Computed values

DD-RSH-CAM run on MgGa2HfO6 (space group R3), Zn substituting for Mg, 1 in 4 finished: calculated widest gap near the Fermi level = 6.631 eV, calculated gap between filled and empty levels = 6.631 eV
HSE06 run on SnGe3Si2N8 (space group R-3m), Ga substituting for Si, 1 in 4 finished: calculated widest gap near the Fermi level = 2.482 eV, calculated gap between filled and empty levels = 0.000 eV, net spin moment of the cell = 1 μB, largest spin moment on one atom = 0.110 μB
DD-r2SCANH run on TaScMg2O6 (space group R3, No. 146), neutral vacancy on the O sublattice (site 2 of 2), 40-atom host supercell finished: calculated widest gap near the Fermi level = 3.745 eV, calculated gap between filled and empty levels = 3.210 eV
HSE06 run on MgHgZn2Te4 (space group P3m1) finished: calculated widest gap near the Fermi level = 1.318 eV, calculated gap between filled and empty levels = 1.318 eV
ωB97X run on Cs2TeO2F4 (space group C2/m, No. 12), N substituting for O, 1 in every 8 substituted finished: calculated widest gap near the Fermi level = 8.268 eV, calculated gap between filled and empty levels = 8.268 eV, net spin moment of the cell = 1 μB, largest spin moment on one atom = 0.627 μB
DD-RSH-CAM run on NaCaVO4 (space group Cmcm), Sn substituting for V, 1 in 4 finished: calculated widest gap near the Fermi level = 3.527 eV, calculated gap between filled and empty levels = 0.000 eV, net spin moment of the cell = 1 μB, largest spin moment on one atom = 0.428 μB
DSH run on ZnNaRbS2 (space group C2/c, No. 15), Ag substituting for Zn, 1 in every 6 substituted finished: calculated widest gap near the Fermi level = 2.192 eV, calculated gap between filled and empty levels = 1.793 eV, net spin moment of the cell = 1 μB, largest spin moment on one atom = 0.222 μB
HISS run on CaMn2SnO6 (space group R3), Cd substituting for Mn (site 2 of 2), 1 in 8 finished: calculated widest gap near the Fermi level = 2.822 eV, calculated gap between filled and empty levels = 2.822 eV, net spin moment of the cell = 27 μB, largest spin moment on one atom = 4.367 μB
HSE06 run on ordered PbZr0.75Ti0.25O3 (space group Cm, No. 8), S substituting for O (site 2 of 7), x_S = 4.17% finished: calculated widest gap near the Fermi level = 3.046 eV, calculated gap between filled and empty levels = 3.046 eV
DD-RSH-CAM run on Zn2Hg2OF6 (space group Fd-3m, No. 227), neutral Ar interstitial, 44-atom host supercell finished: calculated widest gap near the Fermi level = 4.321 eV, calculated gap between filled and empty levels = 4.321 eV
optB88-vdW run on ordered W0.25Mo0.75Se0.5Te1.5 (space group Cm, No. 8) finished: calculated widest gap near the Fermi level = 0.531 eV, calculated gap between filled and empty levels = 0.531 eV
DD-RSH-CAM run on Ca3LiSbO6 (space group R-3c, No. 167), Ge substituting for Sb, 1 in every 4 substituted finished: calculated widest gap near the Fermi level = 5.209 eV, calculated gap between filled and empty levels = 1.900 eV, net spin moment of the cell = 1 μB, largest spin moment on one atom = 0.184 μB
HSE06 run on PdRb2Se2 (space group Immm, No. 71), neutral Pd self-interstitial, 35-atom host supercell finished: calculated widest gap near the Fermi level = 1.406 eV, calculated gap between filled and empty levels = 1.406 eV
HSE06 run on ordered Mg0.25Cd0.75S (space group P3m1, No. 156), Cu substituting for Mg, 1 in every 4 substituted finished: calculated widest gap near the Fermi level = 1.329 eV, calculated gap between filled and empty levels = 0.954 eV, net spin moment of the cell = 1 μB, largest spin moment on one atom = 0.555 μB
evGW0@r2SCAN run on ordered Cd0.75Hg0.25Te (space group P-4m2, No. 115), Se substituting for Te (next to 2 Cd and 2 Hg), x_Se = 25% finished: calculated widest gap near the Fermi level = 0.978 eV, calculated gap between filled and empty levels = 0.978 eV [measured: Cd0.75Hg0.25Te (alloy, F-43m): optical gap 1.15 eV (film, electrodeposited as x = 0.72, annealed at 300 C with Hg loss, optical absorption)]
PBEsol run on BiRhBaO6 (space group P312, No. 149) finished: calculated widest gap near the Fermi level = 0.920 eV, calculated gap between filled and empty levels = 0.000 eV